Simulation summary

BiSbTe3 [P2/m], sheet, 2 layers / r2SCAN+D4 / electron affinity 4.32 eV
monoclinic ordered Mg0.5Zn0.5O [Cm], (010) face, 4.9 Å film / PBE0@PBE / electron affinity 2.83 eV